Simulation summary

1. gas-phase bond cleavage in AlO2⁻ yielding AlO + O⁻: ωB97M-V//ωB97X-D3(BJ) (remark: not checked against measurements) ΔE_diss(0 K) 6.50 eV
2. gas-phase reaction GeF2Br⁻ → GeF2⁻ + Br: ωB97M-V//ωB97X-D3(BJ) (remark: not checked against measurements) ΔE_diss(0 K) 4.08 eV
3. breakup of the free diatomic anion PI⁻ into P⁻ and a neutral iodine atom: ωB97M-V//ωB97X-D3(BJ) (remark: not checked against measurements) ΔE_diss(0 K) 2.83 eV
4. gas-phase dissociation InMe2(OH2)⁺ → InMe(OH2) + CH3⁺: ωB97M-V//ωB97X-D3(BJ) (remark: not checked against measurements) ΔE_diss(0 K) 5.79 eV
5. the gas-phase dissociation Si(vinyl)4⁺ (rearranged) → Si(vinyl)3⁺ + C2H3: ωB97M-V//ωB97X-D3(BJ) (remark: not checked against measurements) ΔE_diss(0 K) 2.53 eV
6. the gas-phase dissociation n-C3F7⁻ → C3F6 + F⁻, parent molecule: heptafluoropropyl radical: ωB97M-V//ωB97X-D3(BJ) (remark: not checked against measurements) ΔE_diss(0 K) 1.21 eV
7. gas-phase O-loss channel [POI2]⁺ → [PI2]⁺ + O: ωB97M-V//ωB97X-D3(BJ) (remark: not checked against measurements) ΔE_diss(0 K) 4.75 eV
8. gas-phase dissociation RhCp(NMe3)⁻ → RhCp⁻ + NMe3: ωB97M-V//ωB97X-D3(BJ) (remark: not checked against measurements; a ground state's spin is unsure; the ion is at best metastable; a dipole-bound anion wouldn't show in this basis) ΔE_diss(0 K) 0.53 eV
9. gas-phase reaction SiHFI⁻ → SiHI⁻ + F: ωB97M-V//ωB97X-D3(BJ) (remark: not checked against measurements) ΔE_diss(0 K) 6.00 eV
10. the gas-phase dissociation WHCl5⁻ → WCl5⁻ + H: ωB97M-V//ωB97X-D3(BJ) (remark: not checked against measurements; far from the other functionals) ΔE_diss(0 K) 1.64 eV
11. the gas-phase dissociation MnO2Cl⁻ → MnO2 + Cl⁻: ωB97M-V//ωB97X-D3(BJ) (remark: not checked against measurements; unsure, as CCSD(T) disagrees; the double hybrid and the other functionals disagree; a ground state's spin is unsure) ΔE_diss(0 K) 3.15 eV
12. the gas-phase dissociation TaO(OH)3⁺ → Ta(OH)3⁺ + O: ωB97M-V//ωB97X-D3(BJ) (remark: not checked against measurements) ΔE_diss(0 K) 4.20 eV
13. gas-phase dissociation BH3(SMe2)⁺ → BH2(SMe2)⁺ + H: ωB97M-V//ωB97X-D3(BJ) (remark: not checked against measurements) ΔE_diss(0 K) 0.74 eV
14. the gas-phase dissociation C3F6⁺ → CF3CFCF + F⁺, parent molecule: hexafluoropropene: ωB97M-V//ωB97X-D3(BJ) (remark: not checked against measurements) ΔE_diss(0 K) 12.62 eV
15. gas-phase dissociation Rh(acac)(cod)⁺ → Rh(cod)⁺ + acac, acac: acetylacetonato, cod: 1,5-cyclooctadiene: ωB97M-V//ωB97X-D3(BJ) (remark: not checked against measurements) ΔE_diss(0 K) 3.41 eV
16. gas-phase dissociation AlCl(NHMe)⁺ → AlCl⁺ + NHMe: ωB97M-V//ωB97X-D3(BJ) (remark: not checked against measurements) ΔE_diss(0 K) 4.19 eV